Calculated properties

Within DFT-LDA, the neutral point defect V_Sb (site 2 of 3) in Al6AsSb5 (Pmm2) (48-atom cell, from the pure elements) (remark: doubtful: it includes the strain energy of another functional's geometry) is found to have an E_f of 3.52 eV.
Ca3LaPt2Si2 (Pm) was studied in PET-OMAD-S (machine-learned potential), where its B_0 equals 59 GPa.
Ta2SnO6 (tantalum tin oxide) (C2/m) was studied in HSE, where its lattice constant a equals 10.02 angstrom, its b equals 3.850 angstrom, its c-axis length equals 7.523 angstrom, its theoretical density equals 7.292 g/cm³, its mean distance to the closest neighbouring atom equals 1.945 angstrom and its lattice parameter β (conventional cell) equals 115.2 °.
Within HSE, intermetallic Ni3AgIn2 (P-6m2) is found to have a DOS near E_F (about ±0.4 eV) of 0.420 states/eV per atom.